compound; symmetry; case; theory; remark; result
tetragonal LaHf2Ir2; I4/mmm; La_i^0 center, 25 atoms/cell; HSE06; -; density of states N(E) averaged over approximately EF ± 0.4 eV 0.560 states/eV per atom
monoclinic La2ZnGa2; C2/m; -; r2SCAN; -; density of states N(E) averaged over approximately EF ± 0.4 eV 0.598 states/eV per atom
monoclinic PtPd3Se8; C2/m; Se_Pd^0 center (site 2 of 2), 36 atoms/cell; r2SCAN; -; density of states N(E) averaged over approximately EF ± 0.4 eV 0.329 states/eV per atom
NbW5Mo2; I4/mmm; neutral Mo-on-Nb antisite, 32-atom cell; PBEsol; -; density of states N(E) averaged over approximately EF ± 0.4 eV 0.474 states/eV per atom
monoclinic SrAuSbSe3; P2_1/m; -; PBEsol; -; density of states N(E) averaged over approximately EF ± 0.4 eV 0.102 states/eV per atom
cubic MgNi4Zn; F-43m; In_Zn center, 1/4 substitution; optB86b-vdW; -; density of states N(E) averaged over approximately EF ± 0.4 eV 0.968 states/eV per atom
tetragonal Ta2Pt; I4/mcm; Hf_Ta center, 1/16 substitution; v2-sregTM; -; density of states N(E) averaged over approximately EF ± 0.4 eV 0.764 states/eV per atom
tetragonal WTiO4; I-4m2; F_O center (next to 2 Ti and 1 W), F doping level: 5%; PBEsol; doubtful: the cell isn't fully relaxed; density of states N(E) averaged over approximately EF ± 0.4 eV 0.260 states/eV per atom
monoclinic LaY5Sb6; C2/m; -; PBEsol; -; density of states N(E) averaged over approximately EF ± 0.4 eV 0.165 states/eV per atom
TiTaPt2Al4; Pmm2; -; vdW-DF3-opt1; -; density of states N(E) averaged over approximately EF ± 0.4 eV 0.690 states/eV per atom
cubic TiCr2; Fd-3m; Be_Cr center, 1/16 substitution; r2SCAN+rVV10; -; density of states N(E) averaged over approximately EF ± 0.4 eV 0.765 states/eV per atom
A15 triniobium aluminide; -; Cd_Al center, Cd doping level: 6.25%; PBEsol; -; density of states N(E) averaged over approximately EF ± 0.4 eV 1.236 states/eV per atom
rhombohedral Fe7Ni; R-3m; -; r2SCAN+rVV10; -; "density of states N(E) averaged over approximately EF ± 0.4 eV 0.567 states/eV per atom; spin polarization ratio near the Fermi energy -51.25 %; maximum site-projected spin moment 2.959 μB"
Pt2NiCu3; C2/m; Pd substituting for Pt, 1 in 12; HSE06; -; density of states N(E) averaged over approximately EF ± 0.4 eV 0.359 states/eV per atom
orthorhombic In4NP2As; Pmm2; S_N center, 1/4 substitution; BLYP; -; density of states N(E) averaged over approximately EF ± 0.4 eV 0.112 states/eV per atom
monoclinic Hf4Zr3C7; Cm; N_C center (site 4 of 7), 1/21 substitution; r2SCAN; -; density of states N(E) averaged over approximately EF ± 0.4 eV 0.131 states/eV per atom
orthorhombic MgNi2O4; Cmcm; F_i^0 center, 42 atoms/cell; r2SCAN; -; "density of states N(E) averaged over approximately EF ± 0.4 eV 0.229 states/eV per atom; total spin moment per cell 13 μB; maximum site-projected spin moment 1.185 μB"
tetragonal U2Ni2Sn; P4/mbm; -; LDA+SOC; -; "density of states N(E) averaged over approximately EF ± 0.4 eV 2.177 states/eV per atom; maximum site-projected spin moment 0.545 μB; largest magnitude of the atomic orbital moment μL 0.462 μB"
trigonal HfTaNbN3; P3m1; Vac_Nb^0 center (site 2 of 2), 48 atoms/cell; BEEF-vdW; -; density of states N(E) averaged over approximately EF ± 0.4 eV 0.312 states/eV per atom
hexagonal LaAl3Ge2; P6_3/mmc; Al_La^0 center, 48 atoms/cell; r2SCAN+rVV10; -; density of states N(E) averaged over approximately EF ± 0.4 eV 0.390 states/eV per atom
orthorhombic scandium monogermanide; Cmcm; As_Ge center, As doping level: 7.14%; LDA; -; density of states N(E) averaged over approximately EF ± 0.4 eV 0.512 states/eV per atom
tetragonal AuAg2Sn; I-4m2; Pd_Au center, 1/8 substitution; PBEsol; -; density of states N(E) averaged over approximately EF ± 0.4 eV 0.236 states/eV per atom
rhombohedral Mg2Ti3AlS8; R-3m; -; PBEsol; -; "density of states N(E) averaged over approximately EF ± 0.4 eV 0.560 states/eV per atom; spin polarization ratio near the Fermi energy 23.84 %; maximum site-projected spin moment 0.385 μB"
rhombohedral Ni3AuSb8; R-3; Ni_Sb^0 center (next to 3 Ni and 1 Sb), 48 atoms/cell; BEEF-vdW; -; density of states N(E) averaged over approximately EF ± 0.4 eV 0.469 states/eV per atom
PdGa5; I4/mcm; Au substituting for Pd, 1 in 4; r2SCAN; doubtful; density of states N(E) averaged over approximately EF ± 0.4 eV 0.211 states/eV per atom
tetragonal aluminum; I4/mmm; Ru_Al center, Ru doping level: 6.25%; r2SCAN+SOC; -; density of states N(E) averaged over approximately EF ± 0.4 eV 0.421 states/eV per atom
tetragonal BaCaZn; P4/nmm; -; r2SCAN+D4; -; density of states N(E) averaged over approximately EF ± 0.4 eV 0.891 states/eV per atom
orthorhombic SrZrCu10; Pmmm; Ag_Cu center (site 2 of 5), 1/20 substitution; MS-PBEl; -; density of states N(E) averaged over approximately EF ± 0.4 eV 0.525 states/eV per atom
SnTiNb2S8; C2; -; rVV10; -; density of states N(E) averaged over approximately EF ± 0.4 eV 0.426 states/eV per atom
tetragonal Ca6AuAg; I4/mmm; H_i^0 center, 32 atoms/cell; PBEsol; doubtful: it relaxed to a cell whose proportions differ from the given one's by over 8%; density of states N(E) averaged over approximately EF ± 0.4 eV 0.862 states/eV per atom
ScS; P63/mmc; (11-20) surface, 9.0 Å film; PBEsol; -; density of states N(E) averaged over approximately EF ± 0.4 eV 0.625 states/eV per atom
monoclinic Ti3Nb3Ge4; C2; -; HSEsol; -; density of states N(E) averaged over approximately EF ± 0.4 eV 0.285 states/eV per atom